Calculated properties

formula, symmetry, system, theory, remark, result
O vacancy near the amorphous La2O3/amorphous HfO2 interface, -, "at a depth of 0.4 Å in amorphous HfO2 from interface 2, with 3 Hf and 1 La nearest neighbors", DFT (r2SCAN), one site in one model; the glass itself may hold the carrier; the same calculation in HSE06 missed its lab check, 0/-1 trap level above the valence band edge of amorphous La2O3 3.40 eV
amorphous 1:3:2 indium-gallium-zinc oxide, -, "O atom (bonded to 1 Ga and 2 Zn; 3.07 Å from the defect) at an O vacancy (charge 0; the missing O was bonded to 2 Ga and 1 Zn; nearest metals Ga at 1.5 Å, Ga at 1.5 Å, Zn at 2.0 Å, Ga at 2.9 Å and Zn at 3.5 Å)", DFT (r2SCAN), such values missed their lab check; a learned potential made the glass, C_Q(¹⁷O) 4.51 MHz; electric field gradient asymmetry parameter 0.57
diamond cubic silicon, Fd-3m, "(Se_Si–Sn_Si) defect complex, μ_tot(q = +1) = 1 μB, μ_tot(q = 0) = 0 μB", hybrid DFT (HSE06), "from an extrapolated curve; such barriers missed their lab check, and real ones can be far lower", "ΔE_b for electron capture, q = +1 (classical, from potential energy curves along the configuration coordinate) 0.82 eV"
amorphous 3:2:1 indium-gallium-zinc oxide, -, "Ga atom (bonded to 4 O at 1.82 to 1.89 Å) (the higher in coupling of 2 such), quenched structure 7, no defects", LAK on r2SCAN geometries, such values missed their lab check; a learned potential made the glass, C_Q (e²qQ/h) of ⁷¹Ga 18.7 MHz